Computed values

## ytterbium(III) fluoride, (010) slab, thickness ≈ 10 Å, H substituted for the outermost F
GGA-PBEsol results
remark: 4f levels left out
density of states within about 0.2 eV of the Fermi level: 4.926 states/eV per atom

## tetragonal RhPt5Pd4 (110) surface in P4/mmm, 3.9 Å slab
GGA-PBEsol results
work function: 5.6 eV